DFT results

Al2PAs (R3m) / GGA-PBEsol / static dielectric constant 11.0
wurtzite magnesium telluride (P63mc), under biaxial strain of +3% in the (10-10) plane / GGA-PBE / static dielectric constant 8.3 [observed: unstrained MgTe (β, wurtzite, P63mc): static permittivity 6.1]